Computed values

[r²SCAN] tetragonal CaRuSn (P4/nmm), (100) surface plane, 6.8 Å film: ⟨d_NN⟩ = 2.714 Å, distance between the top and bottom atomic planes of the slab = 4.631 Å, minimum interatomic distance = 2.578 Å
[PBEsol] Pt3Ag2, (0001) thin film, about 12 Å thick, with Ru for the outermost Pt: ⟨d_NN⟩ = 2.751 Å, geometric thickness (center to center of the outermost atoms) = 9.376 Å, first-neighbor distance from a substitutional site to the film's host atoms = 2.807 Å
[r²SCAN] tetragonal Hf5PtZn4 (P4/mmm), (101) surface plane, 12.9 Å film: ⟨d_NN⟩ = 2.769 Å, distance between the top and bottom atomic planes of the slab = 12.36 Å, minimum interatomic distance = 2.657 Å
[PBEsol] MgTi2Mo, (110) thin film, about 9 Å thick (on the ordered crystal's own axes), with Cd for the outermost Mg: ⟨d_NN⟩ = 2.640 Å, geometric thickness (center to center of the outermost atoms) = 6.614 Å, first-neighbor distance from a substitutional site to the film's host atoms = 2.866 Å
[HSE06] tetragonal AuGaSe2 (P4_2/m), (101) surface plane, 4.4 Å film: ⟨d_NN⟩ = 2.333 Å, distance between the top and bottom atomic planes of the slab = 3.970 Å, minimum interatomic distance = 2.238 Å
[PBEsol] CaScZnGa, (110) film, about 7 Å thick, with La for the outermost Ca: ⟨d_NN⟩ = 2.914 Å, geometric thickness (center to center of the outermost atoms) = 5.455 Å, first-neighbor distance from a substitutional site to the film's host atoms = 3.047 Å
[PBEsol] tetragonal Ag5SF4 (I4/m), (110) surface plane, 11.0 Å film: ⟨d_NN⟩ = 2.217 Å, distance between the top and bottom atomic planes of the slab = 10.33 Å, minimum interatomic distance = 2.074 Å
[r²SCAN] trigonal AuPd2InSn2 (P-3m1), (10-10) surface plane, 4.0 Å film: ⟨d_NN⟩ = 2.698 Å, distance between the top and bottom atomic planes of the slab = 3.578 Å, minimum interatomic distance = 2.652 Å
[PBEsol] cubic MnFeAl2 (Fm-3m), (110) surface plane, 6.1 Å film: ⟨d_NN⟩ = 2.467 Å, distance between the top and bottom atomic planes of the slab = 4.463 Å, minimum interatomic distance = 2.429 Å
[r²SCAN] HfVGe (P4/nmm), (001) surface, 14.4 Å film: ⟨d_NN⟩ = 2.622 Å, distance between the top and bottom atomic planes of the slab = 11.95 Å, minimum interatomic distance = 2.583 Å
[r²SCAN] tetragonal Ti2Co2Cu (P4/mbm), (100) surface plane, 10.0 Å film: ⟨d_NN⟩ = 2.429 Å, distance between the top and bottom atomic planes of the slab = 8.665 Å, minimum interatomic distance = 2.331 Å
[r²SCAN] tetragonal MgPd5Al4 (P4/mmm), (110) surface plane, 8.6 Å film: ⟨d_NN⟩ = 2.559 Å, distance between the top and bottom atomic planes of the slab = 6.668 Å, minimum interatomic distance = 2.439 Å
[r²SCAN] SrPt2CuSi2 (P-3m1), (10-10) surface, 10.8 Å film: ⟨d_NN⟩ = 2.523 Å, distance between the top and bottom atomic planes of the slab = 9.554 Å, minimum interatomic distance = 2.248 Å
[HSE06] tetragonal CsNaHgTe2 (I-4m2), (100) surface plane, 4.8 Å film: ⟨d_NN⟩ = 3.010 Å, distance between the top and bottom atomic planes of the slab = 6.742 Å, minimum interatomic distance = 2.746 Å
[r²SCAN] SrMgLaIn (F-43m), (110) surface, 5.6 Å film: ⟨d_NN⟩ = 3.261 Å, distance between the top and bottom atomic planes of the slab = 3.888 Å, minimum interatomic distance = 3.123 Å
[r²SCAN] tetragonal Ti2Au (I4/mmm), (001) surface plane, 11.1 Å film: ⟨d_NN⟩ = 2.817 Å, distance between the top and bottom atomic planes of the slab = 9.249 Å, minimum interatomic distance = 2.796 Å